Calculated properties

r²SCAN molecular dynamics gives one impact of a neutral 5 eV H atom on bare Mo(110) (incident along the normal, aimed at a point 0.1 Å from the highest Mo atom, on a line that passes 0.10 Å from Mo at the top and 1.47 Å from Mo 2.1 Å below the top, slab at 0 K) (remark: one trajectory, not a mean; leaves out the loss to the electrons, which may be larger) a greatest depth of the H (below the host's highest atom, negative above it) of -1.06 Å, a closest approach of the projectile to any Mo atom of 1.07 Å and a greatest recoil energy of any of the slab's Mo atoms of 0.23 eV.

r²SCAN molecular dynamics gives one impact of a neutral 25 eV H atom on MoS₂ monolayer (incident along the normal, aimed at a point 0.1 Å from the highest Mo atom, on a line that passes 1.77 Å from S at the top and 1.80 Å from S at the top, slab at 0 K) (remark: one trajectory, not a mean) a greatest depth of the H (below the host's highest atom, negative above it) of 0.77 Å, a closest approach of the projectile to any Mo atom of 0.80 Å, a closest approach of the projectile to any S atom of 1.59 Å, a greatest recoil energy of any of the slab's S atoms of 0.13 eV and a greatest recoil energy of any of the slab's Mo atoms of 1.02 eV.

r²SCAN molecular dynamics gives one impact of a neutral 5 eV H atom on bare Cu(111) (incident along the normal, aimed at a point 0.1 Å from the highest Cu atom, on a line that passes 0.10 Å from Cu at the top and 1.36 Å from Cu 2.1 Å below the top, slab at 0 K) (remark: one trajectory, not a mean; leaves out the loss to the electrons, which may be larger) a greatest depth of the H (below the host's highest atom, negative above it) of -0.90 Å and a closest approach of the projectile to any Cu atom of 0.91 Å.